β-mercuric chromate by HSE06 hybrid DFT => calculated least direct gap 2.70 eV, calculated band gap with spin-orbit coupling 2.66 eV
yttrium orthoaluminate perovskite by Boltzmann equation in r2SCAN => share of the lattice thermal conductivity that is tunnelling between modes at 300 K by the Boltzmann equation in r2SCAN 5.36 %, ratio of the best direction's lattice thermal conductivity to the worst's at 300 K by the Boltzmann equation in r2SCAN 1.26, lattice thermal conductivity in its worst direction at 300 K by the Boltzmann equation in r2SCAN 9.74 W/(m K), mean width of the phonons, as a share of their frequency, in r2SCAN at 300 K 1.5 %, mean lattice thermal conductivity at 300 K by the Boltzmann equation in r2SCAN 11.29 W/(m K); vs measured: thermal conductivity 11 W/(m K) (orthorhombic, single crystal, 300 K, undoped)
HfPbS3 (No. 62), (103) face by r2SCAN meta-GGA => surface energy 0.26 J/m2
bismuth tungstate (No. 41) by HSE06 hybrid DFT => calculated least direct gap 3.55 eV, density 9.11 g/cm³, energy above competing phases -37 meV/atom; vs measured: Bi2WO6 (Pca21): density 9.5 g/cm³